Simulation summary

Sn substituting for Rh at the Σ3 (112)[1-10] symmetric tilt grain boundary in CsCl-type RhAl, substituting on the most open Rh site, one solute atom per 0.87 nm² / r2SCAN (remark: not checked against measurements) / segregation energy from a substitutional site in bulk RhAl (negative if bound) -1.35 eV